compound	theory	remark	result
W(CH₃O)Cl₄ + CH₃OH → W(CH₃O)₂Cl₃ + HCl (gas-phase protonolysis)	r²SCAN-D4//ωB97X-D3(BJ)	the same calculation in ωB97M-V missed its lab check on transition metals' reaction enthalpies; strong spin-orbit coupling is left out	298 K reaction enthalpy -27.3 kJ mol⁻¹
Pt(CH₃)₂(CO)₂ + HI → Pt(CH₃)I(CO)₂ + CH₄ (gas-phase protonolysis)	ωB97M-V//ωB97X-D3(BJ)	this method missed its lab check on transition metals' reaction enthalpies	298 K reaction enthalpy -131.5 kJ mol⁻¹; reaction Gibbs energy Δ_rG at 100 °C and 1 bar -127.1 kJ mol⁻¹; reaction Gibbs energy Δ_rG at 200 °C and 1 bar -125.7 kJ mol⁻¹; reaction Gibbs energy Δ_rG at 300 °C and 1 bar -124.1 kJ mol⁻¹; reaction Gibbs energy Δ_rG at 400 °C and 1 bar -122.3 kJ mol⁻¹
protolytic ligand substitution of ReF₆(g) with HN(CH₃)₂(g) that produces Re(N(CH₃)₂)F₅(g) and releases HF(g)	r²SCAN-D4//ωB97X-D3(BJ)	the same calculation in ωB97M-V missed its lab check on transition metals' reaction enthalpies; strong spin-orbit coupling is left out	298 K reaction enthalpy -74.7 kJ mol⁻¹
bimolecular gas-phase abstraction step NH₂ + Zn(C₂H₅)₂ → NH₃ + Zn(C₂H₄)(C₂H₅)	CCSD(T)//ωB97X-D3(BJ)	-	298 K reaction enthalpy -56.9 kJ mol⁻¹